anatase TiO2(101) fluorinated to 10.3 F per nm², ligand transfer F* + SiCl4 → Cl* + SiFCl3, which hands Cl to a top Ti atom (originally bonded to 4 O and 2 F), 1.16 nm² cell by r2SCAN+rVV10 → Cl-Ti separation at the saddle point (bond formed in the reaction) 2.52 Å, Si-F separation at the saddle point (bond formed in the reaction) 1.79 Å, silicon-chlorine distance in the transition-state geometry, for the bond that breaks 2.30 Å, fluorine-titanium distance in the transition-state geometry, for the bond that breaks 2.06 Å, lower bound on ν‡, the imaginary frequency at the saddle point 64 cm⁻¹